First-principles data

Crystal & Space group & Case & Functional & Remark & log10 of the vacancy concentration per host atom required to trap 50% of the P at 100 °C & log10 of the vacancy concentration per host atom required to trap 50% of the P at 400 °C & log10 of the vacancy concentration per host atom required to trap 50% of the P at 800 °C \\
\hline
MoSi$_2$ & I4/mmm, tetragonal & P at a vacancy trap on the Si sublattice & r2SCAN meta-GGA & not checked against measurements & -105.4 & -58.3 & -36.5 \\
Co & P6$_3$/mmc, hexagonal & one phosphorus atom captured by a single vacancy, FM & r2SCAN on rescaled RPBE geometries & not checked against measurements; this functional tends to overestimate metals' moments & -61.8 & -34.4 & -21.7 \\
TaN & P$\bar{6}$m2, hexagonal & P at a vacancy trap on the Ta sublattice & RPBE on rescaled r2SCAN geometries & not checked against measurements; the small cell strains the interstitial, raising its energy & -68.9 & -38.6 & -24.5 \\